With PBE, we obtain for monoclinic LaAsTe3 (P21/m) (uniaxially strained by +1.5% along [100]) a volume of 32 Å³ per atom.